crystal & space group & case & theory & volume per atom [A^3/atom] \\
\hline
SrCaPt3Zn & R3m & - & AM05 & 18.7 \\
MgBeGe2P4 & I-4 & -2.4% biaxial strain in the (001) plane & vdW-DF3-opt2 & 19.2 \\